Task: estimate the DD-PBE0 result for interstitial oxygen in amorphous indium zinc oxide (In:Zn = 2:1) (at a site where it rests at charge 0 as a peroxide ion, with O bonded to In at 2.16 Å, In at 2.36 Å, In at 2.43 Å, In at 2.57 Å, and O bonded to In at 2.20 Å, In at 2.31 Å) (remark: a learned potential made the glass; not checked against measurements, and a related check on crystals missed; a single hole may be bound too weakly; one site in one model; a lower form of another sort isn't counted).
Answer: transition level ε(1-/2-) measured down from the CBM 1.35 eV and transition level ε(1-/2-) measured from the VBM 1.19 eV

Task: estimate the DD-PBE0 result for hydrogen interstitial (H_i) in a-In-Sn-Zn-O with In:Sn:Zn = 1:1:1 (sample-averaged) (remark: a learned potential made the glass; not checked against measurements).
Answer: level depth E$_C$ − ε(+1/-1) with each charge at its own most stable site (charge -1 limited to the hydride form) -0.92 eV

Q: What does DD-PBE0 give for the Cl dopant at the O site of amorphous In-Ga-O with cation ratio In:Ga = 2:1 (O site originally coordinated by two Ga at 1.87 and 1.89 Å and two In at 2.41 and 2.47 Å) (remark: a learned potential made the glass; not checked against measurements; one site in one model; one of its charges may have a lower form; includes a lasting rearrangement of the glass)?
A: The transition level ε(1+/1-) measured down from the CBM is -0.55 eV.

Q: What does HSE06 give for carbon substituting for oxygen (C$_{O}$) in B-Nb$_2$O$_5$ in C2/c, No. 15 (8f Wyckoff site, 2 Nb neighbours, mean distance 1.94 Å) (remark: a charge may not be stable; the host's gap is unsure)?
A: The transition level ε(4+/1+) measured down from the CBM is 0.79 eV.

Q: What does HISS give for Cl on O's site in amorphous InGaZnO4 of low density (4.75 g/cm³) (at an O site originally bonded to Zn at 2.06 Å, In at 2.07 Å, In at 2.09 Å) (remark: a learned potential made the glass; not checked against measurements; one site in one model; one of its charges may have a lower form; the ion has left its site, so it's more like an interstitial near a neutral vacancy; includes a lasting rearrangement of the glass)?
A: The transition level ε(1+/1-) measured down from the CBM is 0.41 eV.

Task: estimate the DD-PBE0 result for interstitial H in amorphous SnO2 (156-atom sample no. 2) (remark: a learned potential made the glass; not checked against measurements).
Answer: level depth E$_C$ − ε(+1/-1) with each charge at its own most stable site (charge -1 limited to the hydride form) -0.98 eV and E$_C$ − ε(+1/-1) with each charge state at its lowest-energy site -0.28 eV

Task: estimate the HISS result for interstitial O in amorphous In-Ga-Zn oxide (In:Ga:Zn = 1:3:2) (at a site where it rests at charge 0 as a peroxide ion, with O bonded to Ga at 1.92 Å, Zn at 2.12 Å, and O bonded to Ga at 1.89 Å, Zn at 2.00 Å) (remark: a learned potential made the glass; not checked against measurements, and a related check on crystals missed; a single hole may be bound too weakly; one site in one model; includes a lasting rearrangement of the glass).
Answer: transition level ε(1-/2-) measured down from the CBM 2.07 eV and transition level ε(1-/2-) measured from the VBM 1.70 eV

Q: What does r2SCAN give for O$_2$ as a molecular interstitial in an amorphous oxide with cation composition In:Zn = 1:5 (mean over sites beside voids) (remark: a learned potential made the glass; not checked against measurements, and a related check on crystals missed)?
A: The transition level ε(0/2-) measured down from the CBM is 0.40 eV.

Q: What does HSE06 give for O$_2$ as a molecular interstitial in an amorphous oxide with cation composition Ga:Zn = 1:2 (next to a void, where at charge 0 it settles as molecular O$_2$ in the triplet state, one O lacking metal bonds and the other forming a 2.49 Å bond to Zn) (remark: a learned potential made the glass; not checked against measurements, and a related check on crystals missed; one site in one model)?
A: The transition level ε(0/2-) measured down from the CBM is 0.66 eV, the transition level ε(0/1-) measured down from the CBM is 0.71 eV and the transition level ε(1-/2-) measured down from the CBM is 0.61 eV.

Task: estimate the HSE06 result for Ta on Be's site in wurtzite BeO in P63mc (remark: spin-orbit coupling matters here, and is left out; less sure for a partly filled d or f shell; the host's gap may be too narrow).
Answer: transition level ε(3-/4-) measured down from the CBM 0.31 eV

Task: estimate the HSE06 result for interstitial oxygen in amorphous indium zinc oxide (In:Zn = 1:3) (at a site where it rests at charge 0 as a peroxide ion, with O bonded to Zn at 2.01 Å, Zn at 2.09 Å, In at 2.21 Å, and O bonded to Zn at 1.97 Å, In at 2.15 Å) (remark: a learned potential made the glass; not checked against measurements, and a related check on crystals missed; the RPA puts such levels lower in energy; one site in one model).
Answer: transition level ε(0/2-) measured down from the CBM 0.45 eV

Task: estimate the r2SCAN result for an O vacancy in amorphous In-Ga-Sn-Zn oxide (In:Ga:Sn:Zn = 2:1:1:2) (mean over sites) (remark: a learned potential made the glass; not checked against measurements; the RPA puts such levels lower in energy; some of its traps are shallow in r2SCAN, and may ionise in a larger cell).
Answer: transition level ε(2+/0) measured down from the CBM -0.56 eV, +2/0 defect level depth below the conduction band edge (positive = below E$_C$), after any hop to a lower-energy site in each charge state -0.74 eV and thermodynamic +2/0 transition level measured down from the CBM, both charges on a single site -0.38 eV

Task: estimate the HISS result for interstitial H in amorphous In-Hf oxide (In:Hf = 5:1) (155-atom sample no. 1) (remark: a learned potential made the glass; not checked against measurements).
Answer: level depth E$_C$ − ε(+1/-1) with each charge at its own most stable site (charge -1 limited to the hydride form) -0.71 eV and E$_C$ − ε(+1/-1) with each charge state at its lowest-energy site -0.40 eV

Task: estimate the HISS result for interstitial O in amorphous In-Zn oxide (In:Zn = 1:1) (at a site where it rests at charge 0 as a peroxide ion, with O bonded to Zn at 1.99 Å, Zn at 2.16 Å, In at 2.21 Å, and O bonded to Zn at 2.12 Å, Zn at 2.19 Å, In at 2.30 Å) (remark: a learned potential made the glass; not checked against measurements, and a related check on crystals missed; one site in one model; includes a lasting rearrangement of the glass).
Answer: transition level ε(0/2-) measured down from the CBM 1.14 eV

Q: What does DD-PBE0 give for self-trapped holes (a peroxide at charge +2) in amorphous Ga-Zn oxide (Ga:Zn = 1:1) (mean over sites at the top of the valence band) (remark: a learned potential made the glass; not checked against measurements, and a related check on crystals missed)?
A: The transition level ε(2+/0) measured down from the CBM is 2.76 eV and the transition level ε(2+/0) measured from the VBM is 1.45 eV.

Q: What does DD-PBE0 give for oxygen interstitial (O_i) in a-In-Ga-Zn-O with In:Ga:Zn = 5:1:6 (site stable as a peroxide at charge 0, O coordinated by Zn (1.97 Å) and Zn (1.99 Å), its partner O by In (2.15 Å) and In (2.24 Å)) (remark: a learned potential made the glass; not checked against measurements, and a related check on crystals missed; a single hole may be bound too weakly; one site in one model; includes a lasting rearrangement of the glass; a lower form of another sort isn't counted)?
A: The transition level ε(1-/2-) measured down from the CBM is 1.66 eV and the transition level ε(1-/2-) measured from the VBM is 1.31 eV.